Calculated properties

[HSE06 on r2SCAN geometries] reduced-density amorphous InGaZnO4 (ρ = 4.75 g cm⁻³), O atom (bonded to 1 In and 3 Zn; 3.47 Å from the defect) at interstitial H (charge +1; as a hydroxyl; nearest metals Ga at 2.5 Å, In at 2.8 Å, In at 2.9 Å, In at 3.0 Å and In at 3.0 Å) (remark: such values missed their lab check; a learned potential made the glass; includes a lasting rearrangement of the glass): quadrupole coupling C_Q of ¹⁷O = -1.08 MHz